DFT results

tetragonal Fe5Ir4 (#139)
functional: r2SCAN
shear modulus G: 95.5 GPa
Young's modulus E: 252 GPa
Poisson's ratio ν: 0.32
density: 14.7 g/cm³
hydrostatic bulk modulus: 229 GPa
universal elastic anisotropy (A_U): 0.76

monoclinic Fe2P5O15 (#7)
functional: r2SCAN+U
shear modulus G: 38.0 GPa
Young's modulus E: 97.3 GPa
Poisson's ratio ν: 0.28
density: 3.10 g/cm³
hydrostatic bulk modulus: 68.2 GPa
universal elastic anisotropy (A_U): 0.91